DFT results

## rhombohedral ordered Sc0.5In0.5N (R3m), uniaxial [0001] strain of +1.5%
r²SCAN results
volume per atom: 15.2 Å³ per atom

## trigonal HfZr2Se3Te3 (P3m1), under 1.5 GPa pressure
HSE06+D3(BJ) results
volume per atom: 24.9 Å³ per atom

## orthorhombic LiNO2 (Amm2)
PBEsol+D3 results
E_form: -0.91 eV atom⁻¹
observed: LiNO2 (phase not stated): formation enthalpy = -372.4 kJ/mol (298 K)

## rhombohedral MgSe2 (R-3m), +3.6% (0001) biaxial strain, out-of-plane dimension fixed
r²SCAN results
remark: without LO-TO splitting
highest phonon wavenumber at q = 0 (without LO–TO splitting): 272 1/cm

## orthorhombic Ga3As2Sb (Cmc2_1)
r²SCAN results
volume per atom: 24.7 Å³ per atom

## hexagonal CdN2 (P6/mmm)
AM05 results
near-Fermi-level density of states (DOS, window half-width ≈ 0.2 eV): 0.254 states/eV per atom
average v_F: 3.758 10⁵ m/s

## Cd4LaY (F-43m), on the lattice of Mg4LaY
HSE03 results
near-Fermi-level density of states (DOS, window half-width ≈ 0.2 eV): 0.720 states/eV per atom

## monoclinic HgSbP (Cm)
rVV10 results
remark: doubtful: it relaxed to a cell whose proportions differ from the given one's by over 8%; without LO-TO splitting
highest phonon wavenumber at q = 0 (without LO–TO splitting): 326 1/cm

## monoclinic K5AuCl4 (C2/m)
r2SCAN+SOC results
calculated energy band gap: 3.62 eV

## SrTiN2 (I-42d)
r2SCAN+D3(BJ)-ATM results
volume per atom: 15.4 Å³ per atom

## SrAlGaTe4 (I222)
r²SCAN results
E_form: -0.94 eV atom⁻¹

## Ba4As2HBr (R-3m)
GGA-PBEsol results
remark: without LO-TO splitting
highest phonon wavenumber at q = 0 (without LO–TO splitting): 574 1/cm